| crystal | space group | case | method | remark | result |
|---|---|---|---|---|---|
| amorphous Ta₂O₅ surface with an OH density of 4.7 nm⁻² | - | reaction O-H* + MoO2Cl2 → O-MoOCl2(OH)*, in-plane cell area 1.27 nm² | HSE06-D3(BJ)//r2SCAN+rVV10 | not checked against measurements; one patch of a glass that a learned potential made; other bonds change too; the slab has a lower form | reaction energy before product desorption, relative to the separated reactants, with the surface annealed -1.95 eV |
| surface reaction CHCHCHCHC(a) → CHCHCH(a) + CHC(a) over Si-terminated PtSi(011) (axes b < a < c) | - | - | rev-vdW-DF2 | - | breaking C–C bond length in the transition state 2.15 Å; ν‡ (magnitude of the imaginary frequency, fixed slab) 416 cm^-1; total net Bader charge of the adsorbed species in the TS geometry -2.15 e; change in forward activation energy on including zero-point energy -0.16 eV |
| reactant complex of the gas-phase protolysis Si(CH3)3(N(CH3)2) + HCOOH → Si(CH3)2(N(CH3)2)(OCHO) + CH4 | - | spin-zero state | ωB97X-D3(BJ) | - | r_Si–C (bond cleaved in the reaction) 1.87 Å; Si-C Mayer bond order (bond broken by the reaction) 1.16; r_H–O (bond cleaved in the reaction) 1.03 Å; H-O Mayer bond order (bond broken by the reaction) 0.85; r_Si–O (bond formed during the reaction) 3.55 Å; Si–O Mayer BO (bond made in the reaction) 0.00 |
| gas-phase reaction Hf(NMe2)3(StBu) → Hf(NMe2)3 + StBu | - | - | CCSD(T)//PBE0-D3(BJ) | not checked against measurements | bond dissociation enthalpy at 298 K 399.9 kJ/mol |
| α-quartz germanium dioxide | P3₁21 | As_Ge defect | DFT-HSE06 | the host's gap may be too narrow; this method missed its lab check | (+/−) defect level above the top of the valence band 4.45 eV; (+/−) defect level below the bottom of the conduction band 1.41 eV |
| gaseous PtF3⁺ | - | triplet, cation of: platinum trifluoride | ωB97M-V//ωB97X-D3(BJ) | a ground state's spin is unsure | E_el(S = 0) − E_el(S = 1) 0.03 eV |
| Mo₃Se₄ (molybdenum selenide) | R-3 | geometry optimized at the r²SCAN level | LAK + Boltzmann transport with a constant mean free path | the same calculation in r2SCAN missed its lab check | apparent charge-carrier density from the modulus of the mean Hall constant at 295 K 0.360 ×10²² cm⁻³; Hall mobility per nm of mean free path at 295 K 2.20 cm²/Vs |
| dissociative electron attachment to gas-phase BH₂(CF₃) producing BH₂⁻ and CF₃ | - | - | PBE0-D3(BJ)//ωB97X-D3(BJ) | not checked against measurements; a ground state's spin is unsure | 0 K thermochemical limit for the reaction 3.82 eV |
| (10-10) face of GaN with no preadsorbed species | - | etch step (*N)2(*NCl)GaCl → the surface without it + GaCl(g) (GaCl leaving; once the site has reacted with 1 Cl2), A_cell = 0.99 nm² | RPBE//r2SCAN+rVV10 | not checked against measurements; it's only for a move to another site; the product is barely a minimum | reaction energy (to the adsorbed products, before desorption) 2.68 eV |
| La₄Si₄I₃ | C2/m | structure optimized with r2SCAN, axes chosen so that a > c > b | PBEsol + Boltzmann transport with a constant mean free path | the same calculation in r2SCAN missed its lab check; without dispersion, so weakly bound layers or chains may lie too far apart; may not be converged; so anisotropic that a polycrystal's value can lie far from the mean | low-field ordinary Hall constant at 295 K, averaged over field directions (positive if hole-like) -16.5 ×10⁻¹⁰ m³/C |
| the transition state in the aqueous cleavage of the Sn-O bond of Sn(OH)3-OSn(OH)3 (a cluster model of SnO2) by water | - | 4 further explicit waters, in pure water, hydrolysis; at this point: Sn-O breaks | B3LYP-D4/C-PCM | - | Sn(central)–O(leaving) bond length 3.116 Å; imaginary frequency (absolute value) 86 cm^-1 |
| the gas-phase reaction Si(OSiMe3)4 → Si(OSiMe3)3 + OSiMe3 | - | - | a collision-limit estimate on PBE0-D3(BJ) | not checked against measurements | upper-bound log10 k(p→∞) at 200 °C, with k in s⁻¹ -44.4; upper-bound log10 k(p→∞) at 300 °C, with k in s⁻¹ -33.1; upper-bound log10 k(p→∞) at 400 °C, with k in s⁻¹ -25.1 |
| hcp Ru(0001) / C11b Re2Al(103) junction | - | listed bottom to top, 18:6 surface-cell match, strain ≤ 2.8%, close-packed rows parallel | DFT-r2SCAN | an idealized interface; a lower structure may exist | interlayer spacing between the lower Ru and the upper Re₂Al 2.21 Å; shortest Ru-Al distance between the lower Ru and the upper Re₂Al 2.55 Å; shortest Ru-Re distance between the lower Ru and the upper Re₂Al 2.54 Å |
| cyclo[CH(CH₂CH₃)CH₂CH₂CH₂CH₂CH₂]* → cyclo[C(CH₂CH₃)CH₂CH₂CH₂CH₂CH₂]* + H* on Ru(10-11) | - | - | r2SCAN+rVV10//rev-vdW-DF2 | not checked against measurements | Δ_rE for separately adsorbed species -0.12 eV |
| wurtzite AlN with Sc on 25% of the cation sites | - | (0001) film at 0% biaxial strain, one quasi-random Al36Sc12N48 cell | DFT (LDA) | the same calculation in r2SCAN+rVV10 missed its lab check | k_t² 19.6 % |
| an adlayer of NO on Mo(321) | - | 1.11 nm² cell | r2SCAN+rVV10//rev-vdW-DF2 | at best metastable in rev-vdW-DF2 | E_ads per adsorbate at 0.9 nm⁻² (average, negative = bound) -3.75 eV; E_ads per adsorbate at 3.6 nm⁻² (average, negative = bound) -3.86 eV |
| MgO | Fm-3m | Sc on Mg's site, in the growth that favours it most, with chemical potentials relative to the elements of -0.74 eV for Sc and 0 eV for Mg | r2SCAN with HSE06 band edges | not checked against measurements | E_form at the VBM (q = +1) -4.20 eV; formation energy for E_F in the middle of the band gap -0.93 eV |
| α-alumina | R-3c | v_Al-C_Al pair, charge +3, spin 5/2, about C1 symmetry, nucleus: Al with 6 O at 1.91 to 1.93 Å, part of the defect, 3.69 Å from the atom with the most spin | PBEsol on HSE06 geometries | the isotropic part lacks core polarization | isotropic hyperfine parameter a for ²⁷Al -0.58 MHz; b(²⁷Al) = (A_∥ − A_iso)/2 0.15 MHz |
| HfO₂:Mn (9.38 cat%) in the monoclinic P21/c phase with compensating V_O on 4.69% of sites | - | zero external stress, random alloy modelled by one Hf₂₉Mn₃O₆₁ SQS | DFT-HSE06 | not checked against measurements | calculated bandgap energy (counting any defect levels) 3.45 eV |
| amorphous In-Ga-Zn oxide (In:Ga:Zn = 5:1:3) | - | O atom (of a hydroxyl; neighbours In at 2.13 Å (which has 6 O), In at 2.15 Å (4 O), In at 2.31 Å (5 O); H at 0.992 Å; 0.99 Å from the defect) at interstitial H (charge -1; as a hydroxyl; nearest metals Ga at 2.4 Å, In at 2.4 Å, In at 2.7 Å, Ga at 2.9 Å and In at 2.9 Å) | HSE06 ΔSCF on r2SCAN geometries | a learned potential made the glass; the structure isn't a minimum in HSE06; metals trap two of the electrons, and in HSE06 such forms are almost never as stable as charge +1; includes a lasting rearrangement of the glass; without the cell's charged background, about 0.2 eV higher per unit of positive charge | O 1s core-level binding energy shift relative to the O average in the defect-free film 1.60 eV |
| polar orthorhombic (Pca21) ZrO2 with Ga on 6.25% of the cation sites and compensating vacancies on 1.56% of the O sites | - | (001) film at +1% biaxial strain, one quasi-random Zr30Ga2O63 cell | DFT (LDA) | not checked against measurements | a lattice parameter 5.249 Å; lattice parameter b 5.057 Å; cell length c 4.996 Å |
| Re₂P (rhenium phosphide) | Pnma | r²SCAN geometry, b < a < c setting | DFT-HSE06 | - | specific Sharvin conductance, (111) plane 0.549 ×10¹⁵ S/m² |
| clean tungsten (110) surface | - | reaction Hf(NMe2)4 → C8H23HfN4* + H* (by C-H scission; Hf(NMe2)4 = tetrakis(dimethylamido)hafnium) at a full inhibitor layer of ethanol (bound by EtOH → C2H5O* + ½ H2; 6.7 per nm²), 1.48 nm² slab cell, gas phase at 10 Pa | transition-state theory on rev-vdW-DF2//r2SCAN+rVV10 | not checked against measurements; a product has no bond to the surface, and might desorb; an unconfirmed saddle; its electronic state is in doubt; the inhibitors move aside, over an unknown barrier; with estimated vibrations | log10 of the rate constant of the reverse reaction in s⁻¹ at 250 °C 1.1 |
| the aqueous cleavage of the Si-O bond of Si(OH)F2-OSiH3 (a cluster model of SiO2) by H2F3⁻ | - | 3 further explicit waters, etchant at 1 mol/L, associative path | r2SCAN-D4/SMD//B3LYP-D4 | this method missed its lab check | overall free-energy barrier ΔG‡ (25 °C, largest climb from the reactants or any earlier minimum) 27.7 kJ/mol; common logarithm of the transition-state theory (TST) rate per bond per second in 1 molar etchant at 25 °C 7.9 |
| amorphous HfO2 with 6.7 OH per nm² | - | (cyclopentadienyl)tris(dimethylamido)hafnium adsorbed on a full inhibitor layer of butylamine (bound by BuNH2 + OH* → C4H10N* + H2O; 4.2 per nm²), 1.19 nm² cell, gas at 10 Pa | transition-state theory on optB88-vdW//r2SCAN+rVV10 | not checked against measurements; one patch of a glass that a learned potential made; with estimated vibrations | base-10 logarithm of the equilibrium fractional coverage of the intact adsorbate at 250 °C, without reactions -5.3 |
| the reactant complex of the gas-phase ligand exchange InCl3 + SiH2Cl2 → InHCl2 + SiHCl3 | - | singlet | ωB97X-D3(BJ) | - | r_Si–Cl (bond formed during the reaction) 3.69 Å; Si–Cl Mayer BO (bond made in the reaction) 0.02 |
| MoSi₂ (molybdenum disilicide) | I4/mmm | C11b, triaxial tension, σ_1 = σ_2 = σ_3 | DFT-r2SCAN | - | interatomic distance of the Si-Si neighbours stretched most by the load at an average linear strain of 0% 2.628 Å; interatomic distance of the Si-Si neighbours stretched most by the load at an average linear strain of 0.8% 2.652 Å; interatomic distance of the Si-Si neighbours stretched most by the load at an average linear strain of 2% 2.690 Å; interatomic distance of the Si-Si neighbours stretched most by the load at an average linear strain of 4% 2.754 Å; interatomic distance of the Si-Si neighbours stretched most by the load at an average linear strain of 6% 2.820 Å; interatomic distance of the Si-Si neighbours stretched most by the load at an average linear strain of 8% 2.889 Å |
| isolated neutral Ti–Ru diatomic system | - | lowest-energy electronic solution found, vs. two non-interacting atoms | scalar-relativistic PBE0 | not checked against measurements | two-body interaction energy at 0.25 Å separation 9972.1 eV; two-body interaction energy at 0.3 Å separation 6632.3 eV; two-body interaction energy at 0.35 Å separation 4435.4 eV; two-body interaction energy at 0.4 Å separation 3088.7 eV; two-body interaction energy at 0.45 Å separation 2220.8 eV; two-body interaction energy at 0.5 Å separation 1632.8 eV |
| gaseous B(CF3)3 | - | name: tris(trifluoromethyl)borane | PBE0-D3(BJ)//ωB97X-D3(BJ) | - | ionisation energy (vertical) 13.00 eV |
| Co(CH₃CH(CH₃)NCHCHNC(CH₃)CH₃)* → Co* + CH₃CH(CH₃)NCHCHNC(CH₃)CH₃* on CoAl(110) (mixed Al/Co termination) | - | - | harmonic transition-state theory on optB88-vdW//rev-vdW-DF2 | the same calculation in rev-vdW-DF2 missed its lab check on barriers; the saddle has no imaginary mode on a rigid slab; the program warned about an electronic state | log10 k_fwd (s⁻¹) at 200 °C 2.2; log10 k_fwd (s⁻¹) at 300 °C 4.1; log10 k_fwd (s⁻¹) at 400 °C 5.4 |
| m-zirconia | - | Sn_Zr defect, zero net charge | DFT-r2SCAN | - | Sn self-force constant along the softest principal axis 18.8 eV/Å²; on-site IFC of Sn (intermediate axis) 23.6 eV/Å²; maximum principal value of the onsite force-constant tensor Φ_ii of the tin atom 24.5 eV/Å² |
| gaseous AsH2⁺ | - | cation of: arsenic dihydride | ωB97M-V//ωB97X-D3(BJ) | - | lowest-energy spin multiplicity 1 |